r²SCAN+rVV10 predicts that Sr3Rh2Sb3 (Cmcm) has an average Bader charge of Sr of 1.35 e, an average Bader charge of Rh of -0.97 e and an average Bader charge of Sb of -0.70 e.